Calculations on MoWCoNi2Si4 (#5) with r²SCAN+SOC yield a density of states within about 0.4 eV of the Fermi level of 0.456 states/eV per atom.

Calculations on intermetallic SrMgHg2In2 (#164) with PET-OMat-S (machine-learned potential) yield a lowest optical phonon at the zone centre (negative if imaginary) of 28.81 cm⁻¹.